First-principles data

Measurements on GaN (wurtzite, P63mc) find a static permittivity of 8.9. rock-salt GaN (Fm-3m) was studied in r2SCAN meta-GGA, where its static permittivity equals 52.

Within r2SCAN meta-GGA, cubic LuAG (Ia-3d, no. 230) is found to have a static permittivity of 12.

CaCoTeO5 (C2/c) was studied in r²SCAN+U and HSE06, where its static permittivity equals 12.

tetragonal HfZr2Pt4Sb4 (I-42m, no. 121) was studied in r2SCAN meta-GGA, where its static permittivity equals 18.

Within r2SCAN meta-GGA, Li3TaO4 (P2/c) is found to have a static permittivity of 18.

Sr2GeO4 (P21/c) was studied in r2SCAN meta-GGA, where its static permittivity equals 12.

In the lab, SiO2 (amorphous, fused silica) shows a static permittivity of 3.78. Within r2SCAN meta-GGA, cubic silica (I-43m, no. 217) is found to have a static permittivity of 3.

Within r²SCAN and r²SCAN+rVV10, BiBr3 (C2/m) is found to have a static permittivity of 12.

Within r2SCAN meta-GGA, Lu2GeO5 (C2/c) is found to have a static permittivity of 12.

Within r2SCAN meta-GGA, tetragonal MgBeSn2P4 (I-4, no. 82) is found to have a static permittivity of 12.

Within r2SCAN meta-GGA, orthorhombic BaZnTe2O7 (Ama2, no. 40) is found to have a static permittivity of 14.

scheelite-type UGeO4 was studied in r²SCAN+U and HSE06, where its static permittivity equals 23.

Within r²SCAN+U and HSE06, K2NiF4-type Sr2CrO4 is found to have a static permittivity of 28.

Within r²SCAN+rVV10 and HSE06, C4H10Cl2FeN2 (C2/c) is found to have a static permittivity of 4.

Within r2SCAN meta-GGA, hexagonal SrNb4O11 (P6322, no. 182) is found to have a static permittivity of 173.

tetragonal Ba2Ca2Bi2Se (I4/mmm, no. 139) was studied in r²SCAN and r²SCAN+rVV10, where its static permittivity equals 32.

Within r2SCAN meta-GGA, cubic In3GaO6 (Ia-3, no. 206) is found to have a static permittivity of 11.

Zn2SiF8 (C2/m) was studied in r2SCAN meta-GGA, where its static permittivity equals 9.

Within r2SCAN meta-GGA, orthorhombic ruthenium sesquisilicide (Pbcn, no. 60) is found to have a static permittivity of 62.

monoclinic iron(III) tantalate (C2/m, no. 12) was studied in r²SCAN+U and HSE06, where its static permittivity equals 17.

orthorhombic thallium thiocyanate (Pbcm, no. 57) was studied in r2SCAN meta-GGA, where its static permittivity equals 22.

Within r²SCAN+rVV10 and HSE06, tetragonal MnInAlSe4 (I-4, no. 82) is found to have a static permittivity of 9.

cubic manganese iodine boracite (F-43c, no. 219) was studied in r²SCAN+U and HSE06, where its static permittivity equals 12.

triclinic TlC3H2Se (P-1, no. 2) was studied in r2SCAN meta-GGA, where its static permittivity equals 16.